lanthanum platinum copper silicide (La3Pt2Cu2Si4) in Immm, orthorhombic by r²SCAN => Drude plasma frequency 3.36 eV, Fermi-surface rms average of vF 3.70 ×10⁵ m/s, product of electrical resistivity ρ and carrier mean free path λ 17.9 ×10⁻¹⁶ Ω m², minimum plasma frequency 2.86 eV, largest principal plasma frequency 3.68 eV, ρλ product along the best axis 15.6 ×10⁻¹⁶ Ω m²
intermetallic Sc5Cu2Ga5 in C2/m, monoclinic by r²SCAN => mean ε2 over 800–2500 nm (interband only, no Drude term) 30
intermetallic MgPdGa in P-6m2, hexagonal by r²SCAN => Im ε_inter at ħω = 3 eV 11, Im ε_inter at ħω = 5 eV 5.9
intermetallic SrPdAl in Pbcm, orthorhombic by r²SCAN => average Bader volume per Sr atom 20.9 Å3, average Bader volume per Pd atom 32.2 Å3, average Bader volume per Al atom 16.2 Å3